Calculations on a film with its surfaces parallel to the (110) planes of Fe2VW (about 8 Å thick, with Ru for the outermost Fe) with WC yield a work function of 4.67 eV.

With PBEsol, we obtain for the (100) surface of PrRuGe in P4/nmm (4.2 Å film) a work function of 3.60 eV.

With LDA, we obtain for a (1 1 0) slab of Mg2NbPd3 in P4/mmm (10.3 Å film) a work function of 4.38 eV.

Calculations on a (11-20) slab of CGeNbZr in P-3m1 (4.9 Å film) with r2SCAN yield a work function of 3.61 eV.

Calculations on a (1 0 0) slab of Fe4Pd3Pt2 in C2/m (16.0 Å film) with PBEsol yield a work function of 4.68 eV.

Calculations on the (110) surface of CaYAuAg in F-43m (7.6 Å film) with vdW-DF-C09 yield a work function of 2.63 eV.

Calculations on the (111) surface of YbPt3 in Pm-3m (4.7 Å film) with SOGGA yield a work function of 4.03 eV.

Calculations on a (10-10) slab of Fe2Mg in P63/mmc (12.4 Å film) with HSE12 yield a work function of 3.82 eV.